Calculations on (V_O + 2F) near the interface of 4H-SiC(11-20) with overlying SiO2 (in the amorphous SiO2, 0.6 Å away from interface 1) with HISS (remark: one site in one model; includes a wider rearrangement of the stack; its rebonding leaves an atom further out short of a bond; not checked against measurements) yield a binding energy (positive if bound) relative to 2 free F atoms (charge +1 before and after) of 8.53 eV.

With r2SCAN+rVV10, we obtain for the V_O + 2F defect close to the a-Al2O3/1L-MoS2 interface (in the amorphous Al2O3, 1.5 Å away from interface 1) (remark: one site in one model; includes a wider rearrangement of the stack; a lower structure may be missing; not checked against measurements) a binding energy (positive if bound) relative to 2 free F atoms (Fermi level at the VBM of monolayer MoS2) of 7.82 eV, a binding energy (positive if bound) relative to 2 free F atoms (Fermi level at mid-gap of monolayer MoS2) of 9.55 eV and a binding energy (positive if bound) relative to 2 free F atoms (Fermi level at the CBM of monolayer MoS2) of 11.28 eV.